First-principles data

| compound | system | theory | remark | ¹⁷O quadrupolar coupling constant C_Q [MHz] |
|---|---|---|---|---|
| low-density amorphous InGaZnO₄ (4.75 g/cm³) | O atom (bonded to 2 In and 1 Ga; 2.77 Å from the defect) at interstitial H (charge -1; as a hydroxyl; nearest metals Zn at 2.4 Å, In at 2.6 Å, In at 2.6 Å, In at 2.9 Å and Zn at 3.2 Å) | LAK on r2SCAN geometries | such values missed their lab check; a learned potential made the glass; it may ionize in a larger cell; metals trap two of the electrons, and in HSE06 such forms are almost never as stable as charge +1 | 4.93 |